{"compound": "Ga-Sn compound Ga₅Sn₂", "space_group": "C2/m, #12", "method": "GGA-PBEsol", "average distance from the Ga site to its 12 nearest neighbors [angstrom]": 3.105}